First-principles data

* Rb$_2$ZnNiCl$_6$ [P-3, #147], K-for-Rb substitution, site fraction 1/6: DFT (PBEsol) total spin moment m$_s$ of the cell 6 μB, maximum site-projected spin moment 1.416 μB
* ZrSnTe$_4$ [P-3m1, #164], Bi-for-Sn substitution, site fraction 1/4: DFT-LDA (remark: doubtful: it includes the strain energy of another functional's geometry) ΔE$_{sub}$ 0.37 eV
* Ga$_4$Te$_2$SeS [P3m1, #156], neutral S antisite on the Se site, 32-atom simulation cell: PBE+D3(BJ) avg. 1NN radial relaxation around the defect (+ outward, − inward) -0.043 Å, greatest distance moved by any host atom 0.043 Å
* alpha-AgGaO2 [R-3m], (11-20) surface, 7.5 Å film: DFT-LDA electron affinity (EA) 4.99 eV